Computed values

crystal; case; method; remark; average length of the bonds undergoing the stretching vibration [angstrom]; Cartesian interatomic force constant along the bond [eV/Å²]; fraction of the band's vibrational character from the assigned motion [%]
OH-terminated amorphous SiO₂ (4.1 OH nm⁻²); "band of the Si-O stretch of O bonded to Ru and Si (the higher in wavenumber of 2 such; one mode per cell) at the reacting site after the step O-H* + O-Ru(EtCp)* → (O)2Ru* + EtCpH (earlier: Ru(EtCp)(dmpd) binds at O-H and loses dmpd as Hdmpd; dmpd = 2,4-dimethylpentadienyl), lateral cell size 1.5 nm²"; r²SCAN+rVV10; "one small patch, and a learned potential made the glass; the product may have lower forms"; 1.601; 28.5; 70